Compound, Case, Method, Remark, "Energy with that O displaced into the electrode, relative to leaving it in place [eV]"
"MFM capacitor at V = 0 (film: Pca21 HfO₂ (001), both electrodes: Ru (0001))", "8 cation planes thick, hcp Ru strained to fit the film, abrupt single-domain model, polarization counted from cubic fluorite, polarized from bottom to top, with one O moved from the film's outermost layer into the electrode at the top interface, one per 79 Å², neutral cell", RPBE on r²SCAN+rVV10 geometries, the same calculation in r2SCAN+rVV10 missed its lab check; the electrode is strained by up to 6.4%, 4.17
FE ZrO₂(001) (Pca2_1) between Co-terminated CoSi₂(001) plates with no voltage across them, "8 cation planes thick, fluorite-type CoSi2 strained to fit the film, abrupt single-domain model, polarization counted from cubic fluorite, polarized from bottom to top, with one O moved from the film's outermost layer into the electrode at the bottom interface, one per 53 Å², neutral cell", spin-polarized r²SCAN+rVV10 on geometries relaxed without spin, the same calculation in r2SCAN+rVV10 missed its lab check, 2.55